[DFT-PBEsol] hydroxylated monoclinic HfO2(-111), with 2.3 terminal OH and 2.3 bridging OH per nm², band of the O-H stretch of OH bonded to two Hf (one mode per cell) at the reacting site after the step OH* + EtSH → SEt* + H2O, 1.3 nm² cell (remark: not checked against measurements; the product may have lower forms; rough, from few k-points): per-cell infrared absorption intensity summed over x and y in the surface plane = 64 km/mol
[DFT-PBEsol] Si(100)-(2×1) surface made up of H–Si–Si–OH dimers with all OH groups on one side of the row, band of the antisymmetric Hf-Cl stretch of Cl bonded to Hf (one mode per cell) at the reacting site after the step O-H* + HfCl4 → O-HfCl3* + HCl, in-plane cell area of 1.2 nm² (remark: not checked against measurements; the product may have lower forms; less sure, as it couples to atoms that were held; rough, from few k-points): per-cell infrared absorption intensity summed over x and y in the surface plane = 15 km/mol
[DFT-PBEsol] hydroxyl-covered (0001) face of alpha-Al₂O₃ with 15.3 bridged OH groups/nm², band of the O-H stretch of OH bonded to two Al (the lower in wavenumber of 2 such; one mode per cell) at the reacting site before the step O-H* + MoCl5 → O-MoCl4* + HCl, in-plane cell area of 1.4 nm² (remark: not checked against measurements; rough, from few k-points): per-cell infrared absorption intensity summed over x and y in the surface plane = 26 km/mol
[rev-vdW-DF2] β-phase Si₃N₄ (0001) surface with areal densities of 6.0 NH₂/nm² and 6.0 NH/nm², band of the Si-N stretch of NH2 bonded to Si (mixed with the motion of the slab's own bonds; one mode per cell) at the reacting site after the step N-H* + Hf(NMe2)4 → N-Hf(NMe2)3* + HNMe2, in-plane cell area of 1.5 nm² (remark: not checked against measurements; the product may have lower forms): surface-normal component of the infrared intensity per cell = 1.7 km/mol
[DFT-PBEsol] H/Ge(110) (H-capped everywhere but the reacting site), band of the Si-H stretch of SiH2 bonded to Ge and Si (2 modes per cell) at the reacting site after the step Si2H6(g) → Si2H5* + H* (at two bonded surface atoms (bare Ge and bare Ge)), in-plane cell area of 1.4 nm² (remark: not checked against measurements; the product may have lower forms): surface-normal component of the infrared intensity per cell = 6.1 km/mol
[rev-vdW-DF2] H-covered In0.5Ga0.5P(001)-2×2, band of the P-H stretch of PH bonded to Ga, In and P (one mode per cell) at the reacting site before the step PH3(g) + H* → PH2* + H2(g) (at a surface P atom; with one H on each dimer), in-plane cell area of 1.3 nm² (remark: not checked against measurements): surface-normal component of the infrared intensity per cell = 2.0 km/mol
[rev-vdW-DF2] GaN(0001), with OH on three in four of the top Ga atoms and H2O on the rest, band of the O-H stretch of hydrogen-bonded OH2 bonded to Ga (the 5th highest in wavenumber of 5 such; one mode per cell), 1.0 nm² cell (remark: not checked against measurements; the slab has an unscreened polarization field): surface-normal component of the infrared intensity per cell = 1.3 km/mol
[rev-vdW-DF2] clean Si0.5Ge0.5(001)-2×1, band of the antisymmetric Ge-H stretch of GeH3 bonded to Si (one mode per cell) at the reacting site after the step GeH4(g) → GeH3* + H* (at the two atoms of one dimer (bare Si and bare Si)), in-plane cell area of 2.5 nm² (remark: not checked against measurements; the product may have lower forms): surface-normal component of the infrared intensity per cell = 1.6 km/mol